Compound & System & Theory & Length of the Ge–O bond to the leaving group [Å] & Magnitude of the imaginary wavenumber [1/cm] \\
\hline
the third transition state in the aqueous cleavage of the Ge-O bond of GeF3-OSi(OH)3 (a cluster model of a silicate of Ge) by HF2⁻ & 3 further explicit waters, etchant at 1 mol/L, associative path; at this point: 3 H transfers & B3LYP-D4/C-PCM & 1.974 & 328 \\